Simulation summary

Within LAK on r²SCAN geometries, an H atom (neighbours In at 1.87 Å (which has 5 O), Ga at 1.87 Å (4 O); nearest O at 2.49 and 2.68 Å) at interstitial H (charge -1; as H on metal; nearest metals Ga at 1.9 Å, In at 1.9 Å, Ga at 3.2 Å, Ga at 3.2 Å and Ga at 3.4 Å) in amorphous InGaZnO4 (remark: such values missed their lab check, which had only other elements; a learned potential made the glass; usually not the lowest form at this charge; includes a lasting rearrangement of the glass) is found to have an electric quadrupole coupling constant C_Q of the ²H nucleus of 0.054 MHz and an EFG asymmetry parameter η of 0.22.